{"formula": "the reactant complex of the gas-phase protolysis Hf(N(CH3)2)4 + CH3OH → Hf(N(CH3)2)3(CH3O) + HN(CH3)2", "case": "singlet", "xc": "PW6B95-D3(BJ)//ωB97X-D3(BJ)", "remark": "not checked against measurements", "H(298 K) − ΣH(free reactants, 298 K) [kJ mol⁻¹]": -42.3}
{"formula": "one additional Cl atom incorporated in an amorphous Ru70Ta30 matrix", "case": "averaged over supercells, no ZPE correction", "xc": "RPBE on rescaled r2SCAN geometries", "remark": "not checked against measurements; a most stable site has a host atom moved to another place, and a lower one may have been missed; a learned potential made the glass", "solution energy Es per dissolved atom at the energetically preferred site, from Cl2 gas [eV]": 1.34}